Computed values

r2SCAN+rVV10 gives the hexagonal NbAu2(10-10)/orthorhombic PbBr2(001) interface (remark: this method failed a lab check: work of separation) a work of separation of 1.72 J/m².

r2SCAN+rVV10 gives the Pd(111)/ZnF2(110) interface (remark: this method failed a lab check: a work of adhesion's change between two substrates) a work of separation of 0.73 J/m², a work of adhesion (at most twice the metal's surface energy) of 0.73 J/m² and a contact angle of 128 degrees.